Al(C₂H₅)₃Br* → Al(C₂H₅)₃* + Br* step on Al-terminated D0₂₃-ZrAl₃(110) by rev-vdW-DF2 => Al-Br distance in the transition state (breaking bond) 3.79 Å, magnitude of the transition state's imaginary frequency (rigid slab) 28 cm-1, net Bader charge on the adsorbate in the transition state -0.89 e, zero-point correction to the forward barrier 0.00 eV